DFT results

one H2O inserted into the amorphous InGaZnO4 network as either an intact molecule or a pair of hydroxyls, at a site beside a void where it rests at charge 0 as two hydroxyls, with O bonded to Ga at 1.96 Å, Zn at 2.12 Å, In at 2.40 Å, and O bonded to Ga at 1.98 Å, Zn at 1.99 Å, Fermi level at the conduction band minimum, against water vapour by r2SCAN meta-GGA (remark: a learned potential made the glass; not checked against measurements, and a related check on crystals missed; without dispersion; one site in one model) → formation energy (charge 0) -1.06 eV
Si-Si bond hydrolysis (Si cluster model: Si(SiH3)F2-SiH3, assisting base: ethylenediamine, solvent: water), microsolvated by 3 extra waters, 1 mol/L etchant, associative route by ωB97M-V/SMD//B3LYP-D4 (remark: this method missed its lab check) → Gibbs energy of the reactant complex relative to the separated reactants (25 °C) 20.7 kJ/mol, Gibbs energy of the first transition state relative to the separated reactants (Si-O forms and H transfer, 25 °C) 31.6 kJ/mol, Gibbs energy of the first intermediate relative to the separated reactants (adduct, 25 °C) -34.3 kJ/mol, Gibbs energy of the second intermediate relative to the separated reactants (adduct, 25 °C) -9.0 kJ/mol, Gibbs energy of the third transition state relative to the separated reactants (Si-Si breaks, 25 °C) 5.7 kJ/mol, Gibbs energy of the third intermediate relative to the separated reactants (with the bond broken and a new group on the center, 25 °C) -15.8 kJ/mol
HfF4(100), reaction Hf* + 4 F* + 2 PEt3(g) → Hf vacancy + HfF4(PEt3)2(g) at a top Hf atom (originally bonded to 6 F), 1.52 nm² cell by rev-vdW-DF2//r2SCAN+rVV10 (remark: not checked against measurements) → overall reaction energy per atom removed 1.03 eV
a-Al2O3 with a surface OH coverage of 7.2 per nm², reaction [C2H3O2]* + WCl5 → Cl* + [C2H3O2]WCl4* at a full inhibitor layer of acetic acid (bound by AcOH + OH* → C2H3O2* + H2O; 5.4 per nm²), less one molecule per cell,, 1.11 nm² periodic slab, gas held at 10 Pa by transition-state theory on r2SCAN+rVV10 (remark: not checked against measurements; from a constrained structure, not a true saddle; one patch of a glass that a learned potential made; the reference layer relaxed to a lower form; the slab has a lower form; with estimated vibrations) → Arrhenius activation energy of the reaction from the adsorbed state (400 °C) 1.88 eV, log10 of the prefactor of the reaction from the adsorbed state in s⁻¹ (400 °C) 13.2, log10 of the rate constant of the reaction from the adsorbed state in s⁻¹ (400 °C) -0.9, log10 of the reverse rate constant in s⁻¹ (400 °C) 7.8, log10 of the forward rate per site in s⁻¹, ignoring the reverse reaction (400 °C) -4.0